First-principles data

Q: What does the RPA on a reaction (on r²SCAN's orbitals, with some energies from r²SCAN) give for CaPtH6 [No. 166] (remark: from its rivals)?
A: The average H2 desorption energy for complete release (RPA) is 0.43 eV per molecule.

Task: estimate the the RPA on a reaction (on r²SCAN's orbitals) result for Cs2FeH8 [I-42m] (reaction: emptying_H2).
Answer: average H2 desorption energy for complete release (RPA) 0.25 eV per molecule

Q: What does the RPA on a reaction (on r²SCAN's orbitals, with some energies from r²SCAN) give for BaSiH6 [No. 166] (reaction: emptying_H2) (remark: from its rivals)?
A: The average H2 desorption energy for complete release (RPA) is 0.45 eV per molecule.